{"formula": "Sc2InAlO6", "sg": "#146", "case": "-2% biaxial strain in the (0001) plane", "xc": "PBE", "ε_⊥ (normal to the (0001) plane) [%]": 1.684}
{"formula": "MgZn", "sg": "P63/mmc", "case": "-1% biaxial strain in the (0001) plane", "xc": "PBEsol", "ε_⊥ (normal to the (0001) plane) [%]": 1.081}
{"formula": "Cd2HfTiO6", "sg": "R3", "case": "-1% biaxial strain in the (0001) plane", "xc": "PBEsol", "ε_⊥ (normal to the (0001) plane) [%]": 1.176}
{"formula": "Bi2Te3", "sg": "#166", "case": "-1.5% biaxial strain in the (0001) plane", "xc": "PBE+D3(BJ)", "ε_⊥ (normal to the (0001) plane) [%]": 1.588}